Calculated properties

[r2SCAN] Pd3La2Ca2 (space group R-3m, #166): average net Bader charge per Ca atom = 1.26 e, average net Bader charge per La atom = 1.32 e, average net Bader charge per Pd atom = -1.72 e